First-principles data

triclinic Cs$_3$Sb$_2$Te$_3$ (space group P-1) (spin-unpolarized) was studied in r²SCAN+rVV10, where its ρ equals 4.59 g/cm^3 and its E$_{coh}$ equals 2.70 eV/atom.
orthorhombic CsO$_6$OsW (space group Imma) was studied in r²SCAN+rVV10, where its total magnetic moment per atom equals 0.0 μ_B/atom.
Within r²SCAN+rVV10, InSb (space group R-3m) is found to have a ρ of 5.61 g/cm^3, an E$_{coh}$ of 2.86 eV/atom and a density of states at the Fermi energy of 0.004 per eV per atom. As measured, InSb (cubic -43m, F-43m) has a density of 5770 kg/m³. As measured, InSb (zincblende, F-43m) has a cohesive energy of 2.8 eV per atom.
Within DFT (r2SCAN), LuSmP2 (space group R-3m, No. 166) is found to have a modulus of rigidity of 65 GPa and a Young's modulus of 157 GPa.